compound & space group & system & theory & remark & result \\
\hline
Si & Fd-3m & periodically ordered alloy containing 1 Al_Si per 16 Si lattice sites, F-43m Si15Al cell, zero net charge, (111)[11-2] shear deformation with all other strains free to relax & RPBE & not checked against measurements; earlier instabilities weren't tested & ideal shear strength (first maximum of the true stress) 6.87 GPa; engineering shear strain at peak shear stress 31.5 %; relative change in theoretical shear strength compared with the undoped material -12.0 % \\
C & Fd-3m & in shear on (001) along [110], other stresses relaxed & r2SCAN & this method missed its lab check; in r2SCAN an instability sets in before the peak & ideal shear strength (first maximum of the true stress) 93.7 GPa; ratio of ideal shear strength to shear modulus 0.159 \\
AlN & P63mc & ordered alloy with Mg on 1 of 8 Al sites, wurtzite structure, neutral Al7MgN8 cell of symmetry P3m1, in shear on (10-10) along [-12-10], other stresses relaxed & RPBE & not checked against measurements; earlier instabilities weren't tested & ideal shear strength (first maximum of the true stress) 13.5 GPa; engineering shear strain at peak shear stress 21 %; relative change in theoretical shear strength compared with the undoped material -25.0 % \\
Cu & Fm-3m & under (001)[100] shear, all other stress components relaxed & PBEsol & the same calculation in r2SCAN missed its lab check & ideal shear strength (first maximum of the true stress) 7.12 GPa \\